| compound | space group | case | method | result |
|---|---|---|---|---|
| Si | Fd-3m | C_i at the 30° Shockley partial, Burgers vector 1/6⟨112⟩, line along ⟨110⟩, glide plane (111), core structure: glide set, with its core atoms paired along the line, one defect per 15.4 Å of line | r²SCAN | nearest-neighbor distance of C at the dislocation core, charge state 0 1.73 angstrom; q_Löwdin(C) at the dislocation core, defect charge q = 0 -0.94 e; distance of the lowest-energy site from the dislocation core centre, charge state 0 1.7 angstrom; excess Voronoi volume of its most stable site in the clean dislocation core, for charge state 0 2.2 % |
| GaAs | F-43m | C_Ga substitutional defect at a 30° Shockley partial with Ga core, Burgers vector 1/6⟨112⟩, line along ⟨110⟩, glide plane (111), core structure: glide set, with its core atoms paired along the line, one defect per 16.0 Å of line | r²SCAN | nearest-neighbour distance of C in the bulk, charge state +1 2.11 angstrom; Lowdin charge of C, bulk defect in charge state +1 -0.46 e |
| Cu | Fm-3m | interstitial C at the 1/2⟨110⟩ edge dislocation, Burgers vector 1/2⟨110⟩, line along ⟨112⟩, glide plane (111), one defect per 8.7 Å of line | GGA-PBEsol | d$_{NN}$(C) in the bulk 1.9 angstrom; Lowdin charge of C, bulk -1.38 e |